r2SCAN molecular dynamics run on surface of amorphous HfO2, initially bare, with 10.0 HBr per nm² added, recoil ejection of H3O from the surface, H3O with no covalent bonds to the surface and its O 1.36 Å below the highest atom, kicked as a whole along the outward normal with 6.074 eV, 1.19 nm² cell, 0 K, single trajectory (remark: a learned potential made the glass) finished: E_kin,⊥(H3O) at t = 49.96 fs = 3.65 eV, E_kin,⊥(H3O) at t = 58.13 fs = 3.25 eV, E_kin,⊥(H3O) at t = 67.2 fs = 2.88 eV, E_kin,⊥(H3O) at t = 76.55 fs = 2.56 eV